Pt2RhSc (P4/mmm) by DFT-PBEsol -> wavenumber of the lowest-lying optical phonon at the Brillouin zone centre (negative if imaginary) 122.3 cm⁻¹, phonon contribution to the basal-plane electrical resistivity at 300 K 11.58 micro-ohm cm, 300 K lattice-scattering resistivity along c 11.85 micro-ohm cm, electron-phonon mass enhancement parameter λ 0.323, mean free path of electrons at 300 K 7.769 nm
ordered Mg0.8Zn0.2O (I4/m) by DFT-PBEsol -> wavenumber of the lowest-lying optical phonon at the Brillouin zone centre (negative if imaginary) 195.5 cm⁻¹, average high-frequency dielectric constant 3.540, mean κ_lat (T = 300 K) 17.48 W/(m·K), phonon thermal conductivity perpendicular to the c-axis at 300 K 17.22 W/(m·K), phonon thermal conductivity along the c-axis at 300 K 17.98 W/(m·K), mean κ_lat of the monoisotopic crystal at T = 300 K 18.03 W/(m·K)
WTi2C2Si (P6_3mc) by PET-OMAD-S (machine-learned potential) -> wavenumber of the lowest-lying optical phonon at the Brillouin zone centre (negative if imaginary) 66.33 cm⁻¹
alpha-Ti (P63/mmc) by optB88-vdW -> wavenumber of the lowest-lying optical phonon at the Brillouin zone centre (negative if imaginary) 126.4 cm⁻¹
CsHS (P21/m) by DFT-PBEsol -> wavenumber of the lowest-lying optical phonon at the Brillouin zone centre (negative if imaginary) 14.39 cm⁻¹, average high-frequency dielectric constant 2.985, n_avg (long-wavelength limit, mean over directions) 1.728
InGeS3 (C2/m), -3% biaxial strain in the (001) plane by rVV10 (remark: doubtful: this method may have relaxed the cell to another structure than the given one) -> wavenumber of the lowest-lying optical phonon at the Brillouin zone centre (negative if imaginary) 34.61 cm⁻¹
ZnAg4La (Cmmm) by DFT-r2SCAN -> wavenumber of the lowest-lying optical phonon at the Brillouin zone centre (negative if imaginary) 12.89 cm⁻¹
MoKCs2BrF5 (I4mm), biaxially strained by +3% in the (001) plane, cell otherwise fixed by CHGNet 0.3.0+D3(BJ) (machine-learned potential) -> wavenumber of the lowest-lying optical phonon at the Brillouin zone centre (negative if imaginary) 14.17 cm⁻¹